Ca₂Cu₂Sn in No. 15 by OFR2 (remark: doubtful: it includes the strain energy of another functional's geometry) -> formation energy -0.4 eV per atom